First-principles data

We ran r2SCAN+rVV10 on AuRhTe2 [R-3m] and found that its main component Vzz of the EFG tensor at Rh is 6.90 ×10²¹ V/m², its asymmetry parameter η of the Rh EFG tensor is 0.00, its main component Vzz of the EFG tensor at Te is 10.1 ×10²¹ V/m² and its asymmetry parameter η of the Te EFG tensor is 0.00.
We ran r²SCAN on MnAlP [Pnma] and found that its main component Vzz of the EFG tensor at Mn is -3.33 ×10²¹ V/m², its asymmetry parameter η of the Mn EFG tensor is 0.87, its Mn quadrupolar coupling magnitude is 26.5 MHz, its highest nuclear quadrupole resonance frequency of manganese is 7.17 MHz, its main component Vzz of the EFG tensor at Al is -0.90 ×10²¹ V/m² and its asymmetry parameter η of the Al EFG tensor is 0.88.
When RbTlGeS3 [C2/m] is calculated with r2SCAN+rVV10, the main component Vzz of the EFG tensor at Ge is 7.22 ×10²¹ V/m², the asymmetry parameter η of the Ge EFG tensor is 0.91, the Ge quadrupolar coupling magnitude is 34.2 MHz and the highest nuclear quadrupole resonance frequency of germanium is 5.30 MHz.
We ran r²SCAN on CdZn(SeCN)4 (zinc cadmium selenocyanate) [I-4] and found that its main component Vzz of the EFG tensor at C is -3.43 ×10²¹ V/m², its asymmetry parameter η of the C EFG tensor is 0.03, its main component Vzz of the EFG tensor at N is -3.07 ×10²¹ V/m², its asymmetry parameter η of the N EFG tensor is 0.46, its N quadrupolar coupling magnitude is 1.52 MHz and its highest nuclear quadrupole resonance frequency of nitrogen is 1.31 MHz.
We ran r²SCAN on Sc4FeGe8 [Pmm2] and found that its main component Vzz of the EFG tensor at Fe is -2.44 ×10²¹ V/m² and its asymmetry parameter η of the Fe EFG tensor is 0.04.
We ran r2SCAN+rVV10 on Na4LiBr5 [R-3m] and found that its main component Vzz of the EFG tensor at Li is 0.023 ×10²¹ V/m², its asymmetry parameter η of the Li EFG tensor is 0.00, its Li quadrupolar coupling magnitude is 0.022 MHz and its highest nuclear quadrupole resonance frequency of lithium is 0.011 MHz.
We ran r2SCAN+U on Na3Mn3GeO8 [C2/m] and found that its main component Vzz of the EFG tensor at Ge is 10.0 ×10²¹ V/m², its asymmetry parameter η of the Ge EFG tensor is 0.28, its Ge quadrupolar coupling magnitude is 47.5 MHz and its highest nuclear quadrupole resonance frequency of germanium is 7.87 MHz.
When Ti2TaZn6 [P6/mmm] is calculated with r²SCAN, the main component Vzz of the EFG tensor at Ti is -7.66 ×10²¹ V/m², the asymmetry parameter η of the Ti EFG tensor is 0.03, the Ti quadrupolar coupling magnitude is 45.8 MHz, the highest nuclear quadrupole resonance frequency of titanium is 9.80 MHz, the main component Vzz of the EFG tensor at Ta is -48.3 ×10²¹ V/m² and the asymmetry parameter η of the Ta EFG tensor is 0.00.